DFT results

According to the study of a defect (r²SCAN, against HSE06's band edges), an interstitial Mg atom (Mg_i) in Cu2HgSnSe2S2 in C2 has a mid-gap defect formation energy in the most favourable chemical-potential limit of 1.54 eV and an energy to form the interstitial from its elemental reservoir at a mid-gap Fermi level of -1.12 eV.

At the the study of a defect (r²SCAN, against HSE06's band edges) level, an interstitial Al atom (Al_i) in TbCuW2O8 in P-1 shows a mid-gap defect formation energy in the most favourable chemical-potential limit of 4.25 eV and an energy to form the interstitial from its elemental reservoir at a mid-gap Fermi level of -1.82 eV.